- SiI2 surface species on an MoSi2(112) slab (tetragonal, Si-terminated): rev-vdW-DF2 (remark: this method missed its lab check on binding energies; a pose with a barely broken bond is lower; some starts fell apart, so it may be short-lived) G_ads (harmonic), 10 Pa, 200 °C -1.02 eV, G_ads (harmonic), 10 Pa, 300 °C -0.75 eV, G_ads (harmonic), 10 Pa, 400 °C -0.48 eV
- Si, F_{i}–C_{Si} complex, charge +1, C1 but nearly Cs symmetry, atom: the defect's C, with 4 Si as neighbours: r2SCAN meta-GGA highest local vibrational mode (LVM) frequency with only this atom allowed to move 621 cm⁻¹, Einstein-oscillator wavenumber ν̃_E for one atom vibrating along its second-stiffest axis in an otherwise rigid lattice 565 cm⁻¹, Einstein wavenumber along the softest principal axis (all other atoms fixed) 525 cm⁻¹
- Ti2CN in #141, V_{Ti}-mediated Mo_{Ti} diffusion, an ordered alloy: PBEsol on r2SCAN geometries (remark: the same calculation in r2SCAN missed its lab check; diffusion in real samples may be far faster) diffusion activation energy at the equilibrium vacancy concentration, bulk Ti reference 10.43 eV
- amorphous HfO2 surface with an OH density of 6.7 nm⁻², reaction O-[C5H13O2Si]* + HfCp2Me2 → O-Hf(C5H5)2Me* + [C5H13O2Si]Me* (HfCp2Me2 = bis(cyclopentadienyl)dimethylhafnium) at a full inhibitor layer of trimethoxy(propyl)silane (bound by Si(nPr)(OMe)3 + H* → SiC5H13O2* + CH4O; 2.5 per nm²), less one molecule per cell,, 1.19 nm² cell, gas at 10 Pa: transition-state theory on optB88-vdW//r2SCAN+rVV10 (remark: not checked against measurements; an unconfirmed saddle; one patch of a glass that a learned potential made; with estimated vibrations) log10(k/s⁻¹) from the adsorbed state at 250 °C -10.6
- V_O in amorphous In-Zn-O (In:Zn = 5:1 at. ratio), 174-atom sample no. 4, Fermi level at the conduction band minimum, against ½O2: HSE06 hybrid DFT (remark: a learned potential made the glass; not checked against measurements; corrected for the glass's own relaxation) sum of the lowest formation energy and the long-range migration barrier, charge +2 2.24 eV
- one Xe atom on free-standing monolayer h-BN with a six-atom hole (one ring) whose 6 rim atoms each carry one H, at the transition state for passing through: r2SCAN+rVV10 highest harmonic vibrational frequency of the guest (sheet fixed) 124 cm⁻¹, wavenumber of the guest's 2nd highest vibration in the harmonic approximation (sheet immobilised) 121 cm⁻¹
- hydroxylated wurtzite ZnO(0001), with 5.6 bridging OH per nm², C atom (in C2H6Al; bonded to 3 H and Al; C-Al 1.96 Å) of reacted AlMe2Cl (split into C2H6Al (on O) and Cl (on Zn)), coverage 0.92 per nm²: HSE06 ΔSCF on r2SCAN+rVV10 geometries (remark: its lab check passed, but had no case like this; the slab has an unscreened polarization field; the slab's own field lowers the top's lines by roughly 0.2 eV against the substrate's; other products may be lower) C 1s core-electron binding energy (CEBE) from the adsorbate-free substrate's vacuum level on a scale anchored to one measured line 286.29 eV
- alpha-quartz SiO2 in P3221, Au on Si's site, net spin 0 μB at charge -1 and 1 μB at charge -2: r2SCAN meta-GGA (remark: a lower electronic state was found; one vibration describes it poorly; such barriers missed their lab check, and real ones can be far lower) classical barrier to electron trapping by the defect in charge state -1, from configuration-coordinate curves 0.19 eV, E_b (Marcus), electron capture, q = -1 0.01 eV, Marcus barrier for hole capture in charge state -2 1.18 eV
- diamond (C), V_{C}-mediated Si_{C} diffusion, path: the lowest for long-range travel, charge -2: r2SCAN meta-GGA (remark: this method missed its lab check) lowest eigenvalue of the saddle-point elastic dipole tensor relative to the orientation-averaged ground state (positive for lattice expansion) -27.1 eV, middle principal value of the elastic dipole difference between the transition state and the orientational average of the ground state, positive for expansion 21.6 eV, highest principal value of the activation elastic dipole tensor (saddle point minus orientation-averaged ground state, positive for expansion) 34.3 eV
- amorphous In-Ga-Zn-O (In:Ga:Zn = 2:2:1), O atom (bonded to 2 In and 1 Ga; 1.67 Å from the defect) at interstitial H (charge -1; as a hydroxyl; nearest metals Ga at 2.3 Å, In at 2.6 Å, In at 2.7 Å, Ga at 2.7 Å and In at 2.9 Å): r2SCAN meta-GGA (remark: not checked against measurements; a learned potential made the glass; the structure isn't a minimum in HSE06; metals trap two of the electrons, and in HSE06 such forms are almost never as stable as charge +1; without the cell's charged background, about 0.2 eV higher per unit of positive charge; with the core hole its sign may differ) initial-state O 1s core-level binding energy shift relative to the O average in the defect-free film 0.13 eV, O 1s binding energy shift without final-state effects, relative to the same atom in the absence of the defect 0.20 eV
- isolated neutral Sr–W diatomic system, lowest electronic state found, head-on collision, by centre-of-mass energy: scalar-relativistic PBE0 (remark: not checked against measurements; lacks spin-orbit coupling, which matters here) distance of closest approach r_0 at E = 1 eV 2.255 Å, distance of closest approach r_0 at E = 3 eV 2.000 Å, distance of closest approach r_0 at E = 10 eV 1.707 Å, distance of closest approach r_0 at E = 30 eV 1.465 Å, distance of closest approach r_0 at E = 100 eV 1.184 Å
- InP (F-43m) with Mg replacing 1.56% of the In atoms (3.1×10²⁰ cm⁻³), periodic array of neutral dopants, at the undoped r2SCAN+rVV10 lattice, no spin-orbit coupling: r2SCAN meta-GGA (remark: not checked against measurements) valence-band shift ΔE_v relative to the undoped crystal, aligned at the host cores 0.022 eV, Bloch spectral weight of the VB edge 99 %, Mg character of the VBM 0.2 %, change in CBM energy due to doping, with the host atom cores as reference 0.040 eV, CBM spectral weight 99 %, atom-projected weight of Mg at the conduction band edge E_C 0.1 %
- Th-segregated Ir(111)/TiN(001) coincidence interface, one solute atom per 1.02 nm², matched at 16:11 surface cells, rotated by 4.3°, TiN strained by 3.6% and 0.3%: RPBE (remark: not checked against measurements; an idealized interface, with no sites tried inside the TiN) min E_seg vs. substitutional solute in bulk Ir (E_seg < 0: segregation favored) -1.79 eV
- GaAs, Ti_{i} center, in its lowest form at each charge: r2SCAN meta-GGA defect relaxation volume in charge state +2 at E_F = E_VBM 16.3 Å³, ΔV_rel (q = +2, E_F = E_C) 51.8 Å³, strain derivative of the defect formation energy, dE_f/dε, for biaxial tension in the (001) plane, q = +2, E_F at the VBM -85 meV/%, strain sensitivity of the defect formation energy under [110] uniaxial tensile stress, signed minimum over orientations (q = +2, Fermi level at VBM) -45 meV/%, maximum strain derivative of the defect formation energy over orientations, uniaxial tension along [110], charge state +2, Fermi level at the VBM -38 meV/%
- hydrogenated amorphous silicon carbide (SiC:H) with 42% H (modelled as Si40C44H60), reaction Si-H + HCl → Si-Cl + H2 of one molecule with one Si-H bond, mean over 3 typical bonds: r2SCAN on r2SCAN+rVV10 geometries (remark: the same calculation in r2SCAN+rVV10 missed its lab check on reaction energies; the glass is a bond-switching model) reaction energy ΔE (from the isolated molecule and bare glass, byproduct released as gas, negative if favorable) -0.10 eV
- Cu(111) (clean surface), tetrakis(ethylmethylamido)hafnium adsorbed on a full inhibitor layer of butylphosphonic acid (bound by BuPO3H2 → PC4H10O3* + ½ H2; 5.4 per nm²), 1.48 nm² cell: r2SCAN+rVV10 d(N_mol···H_inh), shortest 2.63 Å, h(Hf) of the precursor above the uppermost heavy atom of the unperturbed layer 4.4 Å, Bader charge of the adsorbate 0.01 e
- Ni in #225, Cl bound to a monovacancy, ferromagnetic, vacancies in equilibrium, under 1 bar each of HCl and H2, if no compound forms: PBEsol on rescaled RPBE geometries (remark: not checked against measurements) log₁₀ c_eq (dissolved Cl atoms per host atom, T = 100 °C) -43.8, log₁₀ c_eq (dissolved Cl atoms per host atom, T = 400 °C) -25.7, log₁₀ c_eq (dissolved Cl atoms per host atom, T = 800 °C) -17.2
- InP, Ru_{In} center, charge +1: r2SCAN meta-GGA Ru off-site displacement Δr 0.01 Å
- layered hexagonal (held flat) GaN with Mg on 16.7% of the cation sites and Zr on 16.7% of the cation sites, stress-free, one quasi-random Ga32Mg8Zr8N48 cell: r2SCAN+rVV10 ECN(N) 4.0, mean bond length of nitrogen atoms 2.021 Å
- bcc Ta, r2SCAN structure: LAK + Boltzmann transport with a constant relaxation time (remark: the same calculation in r2SCAN missed its lab check on Hall coefficients for a constant mean free path) ordinary Hall coefficient R_0 in the weak-field limit at 295 K (negative for electron-like carriers) 0.745 ×10⁻¹⁰ m³/C
- Rh in #225, unsupported (100) film with a thickness of 3.04 nm, made, 16 atomic layers, 300 K, current along [001]: PBEsol + non-self-consistent spin-orbit coupling on rescaled r2SCAN geometries (remark: not checked against measurements) width-normalised ballistic conductance for a chemical potential shift of -0.2 eV 69.3 G₀/nm, width-normalised ballistic conductance for a chemical potential shift of -0.1 eV 70.4 G₀/nm, width-normalised ballistic conductance for a chemical potential shift of +0.1 eV 70.8 G₀/nm, width-normalised ballistic conductance for a chemical potential shift of +0.2 eV 72.3 G₀/nm
- gas-phase dissociative ionization e⁻ + InEt2Cl → InEtCl + C2H5⁺ + 2 e⁻: r2SCAN-D4//ωB97X-D3(BJ) (remark: not checked against measurements) E_th (thermochemical, 0 K) 10.35 eV
- low-density a-InGaZnO4 (ρ = 5.24 g/cm³), In atom (with a share of the trapped electrons; neighbours O at 2.08, 2.15 and 2.33 Å; nearest metal Zn at 2.64 Å; 1.46 Å from the defect) at an O vacancy holding one H (charge -1; as H on metal; the missing O was bonded to 1 In, 1 Ga and 1 Zn; nearest metals In at 1.5 Å, Ga at 1.7 Å, Zn at 1.9 Å, Zn at 3.4 Å and Zn at 3.4 Å): LAK ΔSCF on r2SCAN geometries (remark: not checked against measurements; a learned potential made the glass; metals trap two of the electrons, and in HSE06 such forms are almost never as stable as charge +1; without the cell's charged background, about 0.2 eV higher per unit of positive charge) ΔE_B(In 3d) with respect to the pristine-film In average -0.39 eV
- GaN, H_{i}–P_{N} complex, charge +1: r2SCAN meta-GGA Bader charge on a single Ga atom at 1.7 Å from the defect centre 1.33 e, Bader charge on a single N atom at 2.2 Å from the defect centre -1.48 e, Bader charge on a single Ga atom at 2.5 Å from the defect centre, the lower of 2 distinct values there 1.46 e, Ga QTAIM charge (single atom, 2.5 Å from the defect centre, higher-valued of 2 site types there) 1.63 e, Bader charge on a single Ga atom at 2.6 Å from the defect centre 1.46 e, ⟨q_Bader⟩ over 4 N atoms at 2.9 Å from the defect centre -1.60 e
- 4H-SiC, S_{C} center, in its lowest form at each charge: r2SCAN meta-GGA (remark: not checked against measurements) trap level E_t − E_v (2+/+) 2.01 eV, shift per unit pressure of the (+2/+1) defect level measured from the valence band edge, E_T − E_V 3 meV/GPa, linear pressure coefficient of E_CBM − ε(+2/+1) -1 meV/GPa
- gas-phase reaction [Cu(Me-amd)]2 → 2 Cu(Me-amd), Me-amd: N,N'-dimethylacetamidinato: ωB97M-V//PBE0-D3(BJ) (remark: not checked against measurements; unsure, as CCSD(T) disagrees) enthalpy of dissociation at 298 K 397.0 kJ mol⁻¹, Gibbs free energy of reaction at 298 K and 1 bar 327 kJ mol⁻¹, Gibbs free energy of reaction at 500 K and 1 bar 280 kJ mol⁻¹, Gibbs free energy of reaction at 700 K and 1 bar 233 kJ mol⁻¹
- Ni2Si in #62: rev-vdW-DF2 closest Ni–Ni separation 2.567 Å, minimum Ni-Si distance 2.299 Å, closest Si–Si separation 3.153 Å
- H2PO4⁻-promoted Si–O bond hydrolysis of the SiO2 cluster model Si(OSiH3)(OH)2-OSiH3 in water, 3 further explicit waters, etchant at 1 mol/L, associative path: r2SCAN-D4/SMD//B3LYP-D4 (remark: this method missed its lab check; in ωB97M-V/SMD it lies below a neighboring minimum, so is no barrier from that side) relative free energy of the second transition structure (H transfer) at 25 °C, with the sum of the isolated reactants set to zero 44.1 kJ mol⁻¹
- H-passivated Si(110), neutral Al atom on Si's site, 1.25 nm² cell: r2SCAN+rVV10 mean length of the Al atom's bonds to the host (in the top atomic layer) 2.47 Å, mean length of the Al atom's bonds to the host (in the second atomic layer) 2.45 Å, mean length of the Al atom's bonds to the host (in the third atomic layer) 2.42 Å, mean length of the Al atom's bonds to the host (in the fourth atomic layer) 2.42 Å, mean length of the Al atom's bonds to the host (in the sixth atomic layer) 2.42 Å, mean length of the Al atom's bonds to the host (in the top atomic layer, without that site's H) 2.39 Å
- wet-etch step in which HF and H3O⁺ in water jointly break the Si-N bond of the SiBN cluster model Si(NH2)3-NHBH2, 3 further explicit waters, etchant at 1 mol/L, its parts already together, associative path: PBE0-D3(BJ)/SMD//B3LYP-D4 (remark: this method missed its lab check; probably overstates the barrier, as another protonated group would leave first; ωB97M-V's Si-N barriers are far below those from measured etch rates) largest free energy barrier at 25 °C measured from the reactants or any preceding minimum 115.3 kJ mol⁻¹, log₁₀(k_TST/s⁻¹) per bond (25 °C, [preassociated etchant] = 1 M) -7.4
- the reactant complex of the gas-phase abstraction MoO2F2 + SiH3 → MoO2F + SiH3F, doublet: ωB97M-V//ωB97X-D3(BJ) (remark: not checked against measurements) relative enthalpy at 298 K (vs. separated reactants) -17.1 kJ mol⁻¹
- initially bare AlN(10-10), after adsorbing 4.3 HF per nm², 0.93 nm² cell: RPBE//r2SCAN+rVV10 ΔV_vac relative to the unmodified surface, referenced to the bulk-like potential in the slab interior 1.55 eV